Simulation summary

Cs2RbScF6, slab model of the (110) surface, ≈13-Å-thick layer with the outermost F substituted by Cl, indices in the ordered crystal's lattice basis; DFT (PBEsol); valence band maximum below the vacuum level 5.83 eV
Tl2CO3 (space group C2/m), (001) surface, 19.2 Å film; r2SCAN meta-GGA; mean nearest-neighbour distance 1.742 angstrom; film thickness (nucleus to nucleus) 16.99 angstrom; shortest interatomic distance d_min 1.261 angstrom